DFT results

crystal & symmetry & system & method & remark & result \\
\hline
the reaction Al(N(CH3)2)2F* → Al(N(CH3)2)F* + N(CH3)2* on Al/Co-terminated CoAl(110) & - & - & r²SCAN+rVV10//rev-vdW-DF2 & this method puts whole depositions too far uphill; the slab's lower magnetic state isn't used & reaction energy at infinite separation of the adsorbed species -0.06 eV \\
low-density a-InGaZnO4 (ρ = 4.75 g/cm³) & - & Ga atom (bonded to 4 O at 1.80 to 1.85 Å), melt-quench model no. 3, without defects & HSE06 on r²SCAN geometries & such values missed their lab check; a learned potential made the glass & nuclear quadrupole coupling constant C_Q of ⁷¹Ga 15.7 MHz \\
*CH2CHCHCH2 → *CH2CHCCH2 + *H over Ir(211) & - & - & optB88-vdW//rev-vdW-DF2 & the same calculation in rev-vdW-DF2 missed its lab check & E_TS − E_IS, with the adsorbed reactant as initial state 0.93 eV; apparent activation energy relative to the gas-phase reactant -2.33 eV \\
a 6-atom Ru cluster on bare β-Mo2N(001) & - & unreacted with the surface & DFT (PBEsol) & the same calculation in r2SCAN+rVV10 missed its lab check; a larger cell may hold a lower, longer shape; the flat form isn't level & energy of the heaped or upright form less the flat-lying form -0.21 eV \\
L12 LuAl3 & - & structure optimized with r2SCAN & hybrid DFT (HSE06) & - & Sharvin conductance per unit area through the (001) plane 0.577 ×10¹⁵ S/m²; Sharvin conductance per unit area through the (110) plane 0.571 ×10¹⁵ S/m²; Sharvin conductance per unit area through the (111) plane 0.546 ×10¹⁵ S/m² \\
anatase TiO2 co-doped with 2 La and 1 Mo on Ti sites per 8 formula units & - & energetically preferred among sampled configurations, mechanically free, P1 structure & r²SCAN+rVV10 & not checked against measurements; the anatase cell is probably only metastable; the anatase cell is partly reconstructed & length of the shortest cell axis 3.793 Å; middle lattice parameter 3.911 Å; largest of the lattice constants a, b and c 10.855 Å; V/f.u. 39.53 Å3; maximum ionic displacement relative to the ideal sites 1.34 Å \\
Mo(CH2CHCHCH2)(CH2CHCHCH) adsorbed on the Mo(110) surface & - & - & r²SCAN+rVV10//rev-vdW-DF2 & the same calculation in rev-vdW-DF2 missed its lab check & reaction energy of formation from solid molybdenum, gaseous CH4 and gaseous H2 5.79 eV \\
cubic Al-Sc compound Al3Sc & Pm-3m, cubic & off-stoichiometric, +0.2 at.% Al & r²SCAN + dilute-defect thermodynamics & this method missed its lab check on diffusion in compounds; a lower path may exist & effective activation energy for Sc vacancy-mediated diffusion at 300 °C (formation + migration) 3.86 eV; effective activation energy for divacancy-mediated diffusion at 300 °C (formation + migration) 3.59 eV \\